Computed values

oxygen vacancy in TiN(001)/monoclinic HfO2(010)/TiN(001) capacitor stack with 7.5 nm⁻² of additional oxygen, site in the monoclinic-phase HfO2 film with 3 Hf bonds, 10.0 Å from the electrode's outermost plane at interface 1, 9.4×10¹³ cm⁻² by LAK (remark: one site in one model; another charge is nearly as low) → charge state adopted at the electrode's Fermi energy 1 e, change in the electrode's Bader electron count caused by the defect 0.37